Computed values

DFT (PBEsol) gives magnesium incorporated on the zinc sublattice in Sc3ZnN2 in P6_3/mmc, No. 194 (1 out of 8) a lattice constant a of 3.167 Å, a lattice constant c of 19.56 Å, a mean distance from the doped site to its 12 nearest neighbours of 3.129 Å and a change in volume per atom of 1.199 %.
hybrid DFT (HSE06) gives Sc4Cu3AgO8 in Imm2, No. 44 a computed band gap of 3.63 eV.